{"formula": "rutile (TiO₂)", "case": "substitutional Mo on the Ti site, charge +2, atom: Ti with 6 O at 1.87 to 2.12 Å, 3.6 Å from the defect", "xc": "r2SCAN meta-GGA", "Ti Bader charge q (ground state) [e]": 2.33, "change in Ti Bader charge relative to the perfect crystal [e]": -0.01}